Computed values

Q: What does WC give for Cd2 Hg1 S2 Se1 (P3m1, #156)?
A: The calculated energy separation between the highest filled and lowest empty states is 0.000 eV.

Task: estimate the DFT (LDA) result for a substitutional H impurity at the O site (5-fold site) in B1 Na2 O3 Rb1 (Pmmn, #59) (H doping level: 16.7%).
Answer: calculated energy separation between the highest filled and lowest empty states 0.000 eV